First-principles data

According to RPBE on r2SCAN geometries, Na diffusion via vacancies in cubic nickel monoaluminide (NiAl) (Pm-3m, cubic) (on Ni's site, paired with a vacancy of Ni) (remark: not checked against measurements) has a solute–vacancy binding enthalpy at 0 K (positive when the pair is bound) of 0.10 eV.